{"formula": "ilmenite-type ZnSnO3", "sg": "R-3", "case": "Sb substituting for Sn, 1 in 8", "xc": "PBE", "lattice constant a [Å]": 5.396, "lattice constant c [Å]": 14.34, "mean distance from the doped site to its 6 nearest neighbours [Å]": 2.053, "change in volume per atom [%]": 1.007}